Within r²SCAN, La2CuO4 (space group Cmce) is found to have a maximum first-shell bond length around oxygen of 2.736 Å.

BeCu4S5 (space group R3m) (+0.5% biaxial strain in the (11-20) plane) was studied in MACE-MPA-0 (machine-learned potential), where its average volume per atom equals 17.4 A^3/atom.

MnFe2PtNi4 (space group P4/mmm) was studied in MACE-MPA-0 (machine-learned potential), where its VRH shear modulus G equals 85.89 GPa, its Young's modulus (Voigt–Reuss–Hill average) equals 222.9 GPa, its elastic constant C11 equals 243.0 GPa, its elastic constant C12 equals 144.8 GPa, its elastic constant C13 equals 151.7 GPa and its elastic constant C33 equals 271.3 GPa.

BaSrRu2Rh4In8 (space group P2/m) was studied in PET-OMat-S (machine-learned potential), where its formation energy equals -0.26 eV per atom.

Within r²SCAN, LiCa5Hg5Sn (space group Imm2) (on the lattice of LiCa5Zn5Sn) is found to have a mean density of states in a window of roughly ±0.4 eV centred on EF of 0.438 states/eV per atom.

Zr3NO (space group R-3) was studied in r²SCAN, where its cell length a equals 5.642 Å, its c-axis lattice parameter equals 15.71 Å, its ρ equals 6.987 g/cm3, its mean nearest-neighbor separation equals 2.252 Å, its shortest N–X distance (X in the first shell) equals 2.244 Å and its maximum first-shell bond length around nitrogen equals 2.287 Å.

Ba3Nb2TiO9 (space group P-3m1) was studied in HSE06, where its mean density of states in a window of roughly ±0.4 eV centred on EF equals 0.199 states/eV per atom.

VWO4 (space group Pmc21) was studied in r²SCAN+rVV10, where its magnetic moment per atom equals 0.34 μB per atom.

Al2Hf2O7 (space group C2/m) was studied in SCAN (remark: doubtful: it includes the strain energy of another functional's geometry), where its formation energy equals -3.43 eV per atom.

hexagonal La2O3 (space group P-3m1) was studied in r²SCAN+SOC, where its effective mass of electrons equals 1.33 m0.

vanadium(III) fluoride (space group C2/m) was studied in r²SCAN+D3(BJ)+SOC, where its largest local spin magnetic moment μ_spin equals 1.885 Bohr magnetons and its maximum on-site orbital magnetic moment (absolute value) equals 0.043 Bohr magnetons.

PtPd3Te2Se6 (space group P1) was studied in r²SCAN-L, where its mean density of states in a window of roughly ±0.4 eV centred on EF equals 0.402 states/eV per atom.

Within HSE06, nickel monosilicide (space group Pmmn) (sheared by +2.4% between the [100] and [001] axes) is found to have a calculated bandgap energy of 0.00 eV. As measured, unstrained NiSi (Pnma) has a band gap of 0 eV (metallic, no gap).

Within LDA, C10H4N2S2 (space group P-1) (-0.5% equibiaxial strain in (010)) (remark: doubtful) is found to have a hole effective mass (harmonic mean over directions) of 2.130 m0.

Within SCAN+rVV10, C6H8O4 (space group P1) is found to have a hole effective mass (harmonic mean over directions) of 4.840 m0.

PbGe2Si5 (space group Pmm2) (at 8 GPa) was studied in TASK, where its R at 589 nm equals 35.93 %, its refractive index at 193 nm equals 1.435 and its k (193 nm) equals 2.884.